DFT results

According to PET-MAD-S 1.6 (machine-learned potential), Rh2PdZn3 (space group P4/mmm, no. 123) has a C44 of 89.47 GPa, a ν (Hill average) of 0.313, a longitudinal wave velocity of the polycrystalline aggregate of 4.864 km/s, a v_t (polycrystal) of 2.536 km/s and an elastic Debye temperature θ_D of 354.8 K.
According to EAM (force field), Cu2Au7 (space group P-31m, no. 162) has a C44 of 30.48 GPa, a largest normal-mode wavenumber at the simulation cell's Brillouin-zone center of 162.7 cm^-1, a ν (Hill average) of 0.402, a longitudinal wave velocity of the polycrystalline aggregate of 3.450 km/s, a v_t (polycrystal) of 1.395 km/s and an elastic Debye temperature θ_D of 186.8 K.
According to PET-OMat-S (machine-learned potential), alpha-RbN3 has a C44 of 7.68 GPa, a ν (Hill average) of 0.268, a longitudinal wave velocity of the polycrystalline aggregate of 3.449 km/s, a v_t (polycrystal) of 1.943 km/s and an elastic Debye temperature θ_D of 238.1 K.
According to PET-OMat-S (machine-learned potential), Sc4Rh2NiGa (space group R-3m, no. 166) has a C44 of 32.84 GPa, a ν (Hill average) of 0.354, a longitudinal wave velocity of the polycrystalline aggregate of 5.073 km/s, a v_t (polycrystal) of 2.414 km/s and an elastic Debye temperature θ_D of 312.9 K.